formula  space group  method  result
Cd1 S1  P63mc  r²SCAN+rVV10  cadmium phonon band centre 99 1/cm; sulfur phonon band centre 251 1/cm
Ba5 Bi3  P63/mcm  r²SCAN+rVV10  barium phonon band centre 69 1/cm; bismuth phonon band centre 62 1/cm